| compound | theory | remark | electron barrier [eV] | hole barrier [eV] |
|---|---|---|---|---|
| P63/mmc Tb(0001) on P4/mmm K2PtCl4(111) | r²SCAN+rVV10 with HSE06 band edges | this method failed a lab check: a barrier's change between two metals on one substrate; 4f levels left out | 0.53 | 2.54 |